DFT results

rhombohedral AcOH in R-3m by MACE-MPA-0 (machine-learned potential) → enthalpy of formation -2.2 eV atom⁻¹
tetragonal CsMgP in P4/nmm by HSE06 hybrid DFT → enthalpy of formation -0.7 eV atom⁻¹
Y3Zn4Al2 in C2/m by HSE06 hybrid DFT → enthalpy of formation -0.5 eV atom⁻¹
SrLaAg2Si2 in Pmma by SevenNet-l3i5 (machine-learned potential) (remark: doubtful: it relaxed to a cell whose proportions differ from the given one's by over 8%) → enthalpy of formation -0.4 eV atom⁻¹
cubic KBa2O6Br in Fm-3m by MACE-MPA-0 (machine-learned potential) → enthalpy of formation -1.4 eV atom⁻¹
monoclinic LiMgSc8Ag2Zn4 in P2/m by PET-OMat-S (machine-learned potential) → enthalpy of formation -0.2 eV atom⁻¹
monoclinic Au3AsSeS2 in Cm by r2SCAN+rVV10 → enthalpy of formation 0.0 eV atom⁻¹
hexagonal PdNi3Si2 in P-6m2 by RPA@r2SCAN → enthalpy of formation -0.3 eV atom⁻¹
orthorhombic V2PdPtGe2 in Pmc21 by r2SCAN meta-GGA (remark: not the ground state; doubtful: it includes the strain energy of another functional's geometry) → enthalpy of formation -0.4 eV atom⁻¹
tetragonal TaCo5Zn4 in P4/mmm by HSE06 hybrid DFT (remark: doubtful: the cell isn't fully relaxed) → enthalpy of formation -0.1 eV atom⁻¹
tetragonal Ca3Ga2O6 in I4/mmm by MACE-MPA-0 (machine-learned potential) → enthalpy of formation -2.6 eV atom⁻¹
tetragonal VRu4Ge3 in I4/mmm by DFT (PBEsol) → enthalpy of formation -0.3 eV atom⁻¹